First-principles data

formula & symmetry & case & method & shortest interatomic distance from Mn in the bulk crystal (charge state -1) [Å] & Löwdin charge of Mn in the bulk, charge state -1 [e] & Hirshfeld magnetic moment of Mn in the bulk in charge state -1 [Bohr magnetons] \\
\hline
GaAs & F-43m & Mn on Ga's site at the Ga core of the 90° Shockley partial, Burgers vector 1/6⟨112⟩, line along ⟨110⟩, glide plane (111), core structure: glide set, with the double-period reconstruction, one defect per 16.0 Å of line & DFT (r2SCAN) & 2.49 & 1.06 & 4.35 \\